crystal & space group & case & theory & remark & result \\
\hline
LuYO2F2 & R3m & same cell size and shape as SmYO2F2 & HSE06 hybrid DFT & - & computed minimum direct band gap 6.731 eV \\
Pt2PdNiSi4 & Pm & -1.2% (100) biaxial strain & DFT (PBEsol) & - & DOS near EF (about ±0.2 eV) 0.292 states/eV per atom \\
TlYS2 & R-3m & - & DFT (PBE) & - & electron effective mass m* 1.17 mₑ \\
Sc3AlO6 & Cm & - & DFT (PBE) & doubtful: it includes the strain energy of another functional's geometry & formation energy -3.28 eV/atom \\